Measurements on Ti (fcc, Fm-3m) find a = 4.02 Å (film, nanostructure, nanocrystalline, initial growth stage, ion-beam sputtered). Measurements on Ti (hexagonal, P63/mmc) find a density of 4.54 g/cm³. At the PBEsol level, cubic Ti (Fm-3m) shows a lattice constant a of 4.048 Å, a density of 4.793 g/cm³ and a mean distance to the nearest neighbour of 2.862 Å.